Computed values

Task: estimate the vdW-DF-cx result for In$_{4}$GeTe$_{7}$ [P$\bar{3}$m1] (remark: doubtful: it includes the strain energy of another functional's geometry).
Answer: formation energy -0.21 eV/atom